{"compound": "cristobalite-like GeSe2", "space_group": "I-42d", "system": "S on Se's site", "method": "DD-RSH-CAM", "remark": "this charge state isn't settled", "d_min(S–Ge), q = 0 [Å]": 2.23, "off-centre displacement of the S atom at charge 0 [Å]": 0.14, "d_min(S–Ge), q = -2 [Å]": 2.23, "off-centre displacement of the S atom at charge -2 [Å]": 0.20}
{"compound": "monoclinic HfO2", "space_group": "P21/c", "system": "Si migration by the vacancy mechanism, path: the lowest for long-range travel along one line, on Hf's site, paired with a vacancy of Hf, charge -4", "method": "PBEsol", "remark": "a rival form or path lies close; not checked against measurements", "activation volume for migration (positive when the barrier increases with pressure) [Å³]": -14.5, "slope of migration energy vs. tensile biaxial strain in the (001) plane [meV/%]": 156, "dE_m/dε (uniaxial stress ∥ [100], tensile ε > 0) [meV/%]": 5}
{"compound": "gaseous RuClBr3", "system": "name: tribromochlororuthenium", "method": "B2GP-PLYP-D3(BJ)//ωB97X-D3(BJ)", "remark": "not checked against measurements; a ground state's spin is unsure", "electron affinity E(optimized neutral) − E(optimized anion) [eV]": 3.61, "negative-ion vertical detachment energy [eV]": 4.35}
{"compound": "Al + I dissociation channel of the isolated AlI molecule", "method": "B2GP-PLYP-D3(BJ)//ωB97X-D3(BJ)", "remark": "not checked against measurements", "bond dissociation energy (BDE) at 0 K [eV]": 3.70}
{"compound": "charge-compensated Y/Ti co-doped polar orthorhombic Hf0.5Zr0.5O2 (Pca2_1) with Y on 6.25% and Ti on 3.12% of cation sites and vacancies on 1.56% of O sites", "system": "fully relaxed, single Zr15Hf14Y2TiO63 SQS", "method": "r2SCAN+rVV10", "effective number of nearest neighbors of Y": 6.8, "average bond length of Y [Å]": 2.270, "effective number of nearest neighbors of Hf": 6.7, "average bond length of Hf [Å]": 2.129, "effective number of nearest neighbors of Zr": 6.7, "average bond length of Zr [Å]": 2.144}
{"compound": "thermal ALD of Ni2Si on Ni-terminated δ-Ni2Si(100) (axes b < a < c) from Ni(CO)4, then SiCl4, then H2", "system": "doses: 10 Pa for 2 s then 100 Pa for 10 s then 100 Pa for 10 s, with 5 s purges", "method": "a mean-field microkinetic model on optB88-vdW//rev-vdW-DF2 (worse than guessing on published processes)", "remark": "this model missed its lab check; growth from the precursor alone may be false; the model has no sink for the precursor's carbon, so any that stays limits growth; unlimited, CVD-like growth from an endless supply of gas, off the film's composition, with solid C favoured", "net Ni atom uptake per ALD cycle at 400 °C [atoms/nm²]": 160000, "net Si atom uptake per ALD cycle at 400 °C [atoms/nm²]": 1.8}
{"compound": "(100) surface of TiN, initially bare, with 5.6 fluorine atoms added per square nanometer", "system": "recoil ejection of TiF from the surface, single trajectory, recoil energy 8.993 eV, whole TiF group kicked along the outward surface normal, 5 Ti–N bonds to the surface, group's Ti atom 1.79 Å below the topmost atom, 0.71 nm² cell, 0 K", "method": "r2SCAN molecular dynamics", "force on the TiF group directed back towards the surface at 120.88 fs [eV/Å]": 0.34}
{"compound": "adsorbed CHF3 on β-Si3N4(0001) with surface densities of 6.0 nm⁻² OH and 6.0 nm⁻² NH", "system": "not dissociated, surface concentration 0.67E14 cm-2", "method": "rev-vdW-DF2//r2SCAN+rVV10", "remark": "not checked against measurements; the surface is metastable, as it has a lower form", "E_slab+ads − E_slab − E_ads,free [eV]": -0.25}
{"compound": "CH2NH adsorbed on the Al/Sc-terminated Al3Sc(111) surface", "method": "rev-vdW-DF2", "length of the N–H bond in the adsorbed state [Å]": 1.02}
{"compound": "reduced-density amorphous InGaZnO4 (ρ = 4.75 g cm⁻³)", "system": "In atom (bonded to 5 O; 3.82 Å from the defect) at an O vacancy holding one H (charge +1; as H on metal; the missing O was bonded to 2 In and 1 Ga; nearest metals Ga at 1.7 Å, In at 2.1 Å, Zn at 3.3 Å, In at 3.4 Å and In at 3.6 Å)", "method": "r2SCAN", "remark": "not checked against measurements; a learned potential made the glass; includes a lasting rearrangement of the glass; without the cell's charged background, about 0.2 eV higher per unit of positive charge; with the core hole its sign may differ", "In 1s binding energy shift without final-state effects, relative to the In average in the defect-free film [eV]": 0.00, "initial-state ΔBE(In 1s) vs. the same atom without the defect [eV]": 0.07}
{"compound": "3C-SiC", "space_group": "F-43m", "system": "W on C's site, charge +2, W relaxed off the site, no free-carrier scattering, 1e20 defects/cm³", "method": "HSE06 (partly with r2SCAN force constants) + T-matrix and Boltzmann transport", "remark": "the same calculation in r2SCAN missed its lab check on dopants that give free carriers; the defect's scattering is probably a little low; from a small supercell, whose images affect the defect strongly", "average phonon-defect scattering rate at 2 THz [ns⁻¹]": 5.2, "average phonon-defect scattering rate at 3 THz [ns⁻¹]": 130, "average phonon-defect scattering rate at 4 THz [ns⁻¹]": 710, "average phonon-defect scattering rate at 6 THz [ns⁻¹]": 110, "average phonon-defect scattering rate at 8 THz [ns⁻¹]": 200, "average phonon-defect scattering rate at 12 THz [ns⁻¹]": 150}
{"compound": "hydroxylated β-Ga2O3(010) with a terminal-OH coverage of 5.8 per nm² and a bridging-OH coverage of 5.8 per nm²", "system": "reaction (O)2GaMe* + H2O → (O)2Ga(OH)* + CH4 (co-reactant's ligand exchange; following O-H* + GaMe3 → O-GaMe2* + CH4 and then O-H* + O-GaMe2* → (O)2GaMe* + CH4; the grafted Ga is bonded to two O and two OH of the surface), cell cross-section 1.37 nm² parallel to the surface", "method": "RPBE//r2SCAN+rVV10", "remark": "not checked against measurements", "adsorption energy prior to reaction, negative for binding [eV]": -0.38, "ΔE_rxn from the separated reactants to the separated products [eV]": -0.29, "reaction energy for the lowest-energy site found, between separated reactants and separated products [eV]": -0.80, "E_rxn with the gaseous product still adsorbed, relative to the separated reactants [eV]": -0.11, "E_des (product) [eV]": -0.18}
{"compound": "gas-phase dissociative electron attachment e⁻ + InMe(NCO) → InMe⁻ + NCO", "method": "CCSD(T)//ωB97X-D3(BJ)", "remark": "not checked against measurements", "reaction threshold energy from thermochemistry at 0 K [eV]": 2.42}
{"compound": "the aqueous cleavage of the In-Sb bond of InCl2(H2O)-SbH2 (a cluster model of InSb) by acid hydrolysis with H3O⁺", "system": "3 further explicit waters, etchant at 1 mol/L, hydrolysis", "method": "ωB97M-V/SMD//B3LYP-D4", "remark": "this method missed its lab check; includes the metal's uptake of water; the metal may hold too few waters", "G_rel of the reactant complex (RC) at 25 °C, with the infinitely separated reactants set to zero [kJ/mol]": 29.4, "Gibbs energy of the first transition state relative to the separated reactants (2 H transfers, 25 °C) [kJ/mol]": 108.7, "ΔG of INT relative to isolated reactants at 25 °C (bond uncleaved, no new non-water ligand on the metal) [kJ/mol]": 42.9, "relative Gibbs energy of the post-reaction complex (25 °C, separated reactants as zero) [kJ/mol]": 32.9}
{"compound": "MgP4Rh6", "space_group": "P-6m2", "system": "DFT-r2SCAN optimised crystal structure", "method": "LAK + Boltzmann transport with a constant mean free path", "remark": "not checked against measurements", "three-axis-averaged transverse orbital Δρ/ρ(0) at Bℓ = 100 T nm (ℓ the mean free path) [%]": 3.1, "three-axis-averaged transverse orbital Δρ/ρ(0) at Bℓ = 1000 T nm (ℓ the mean free path) [%]": 79, "relative resistivity change from orbital motion in a longitudinal magnetic field, averaged over three axes at Bℓ = 100 T nm [%]": 1.8, "relative resistivity change from orbital motion in a longitudinal magnetic field, averaged over three axes at Bℓ = 1000 T nm [%]": 26}
{"compound": "the third transition state in the aqueous cleavage of the Ta-O bond of TaO(OH)2-OTaO(OH)2 (a cluster model of Ta2O5) by H2O2 (keeping its O-O bond)", "system": "3 further explicit waters, etchant at 1 mol/L, a path on which the metal first binds the new group; at this point: Ta-O forms and H transfer", "method": "B3LYP-D4/C-PCM", "tantalum–oxygen separation along the bond to the leaving group [Å]": 1.897, "imaginary frequency magnitude [1/cm]": 72, "forming Ta–O bond distance [Å]": 2.315, "angle of the bond being formed to the leaving-group bond [degrees]": 86}